Calculated properties

When the reaction AlCl* + H* → Al* + HCl* on Rh(111) is calculated with RPBE//rev-vdW-DF2 (remark: this method puts whole depositions too far uphill), the reaction energy with each species adsorbed separately is 2.31 eV.